Computed values

According to DFT (PBEsol), AgAlTe2 [P3m1] has a lattice parameter a of 4.400 Å, a c-axis lattice parameter of 7.236 Å, a ρ of 5.338 g/cc, a mean NN distance of 2.625 Å and a minimum interatomic distance of 2.529 Å.